Simulation summary

- Ruddlesden–Popper Nd2Ti2O5S2, O(S): r2SCAN with HSE06 band edges (remark: 4f levels left out) (0/+) charge transition level above the VBM 0.01 eV, (0/+) charge transition level below the CBM 2.01 eV
- MgBeSn2P4 (I-4), Li on Be's site: r2SCAN with HSE06 band edges (-/0) charge transition level above the VBM 0.05 eV, (-/0) charge transition level below the CBM 1.82 eV
- cubic WN2(311) (Fd-3m), terminated by half a plane of N, with W beneath: r2SCAN scalar surface stress ½ Tr f (positive if tensile) 2.4 N/m
- anatase TiO2 (I4_1/amd), N(O)–H(i): r2SCAN (remark: N_O–H_i(+6) may not be converged) pairing energy (N(O)⁵⁺ + H(i)⁺ ⇌ (N(O)–H(i))⁶⁺, positive means attraction) -0.16 eV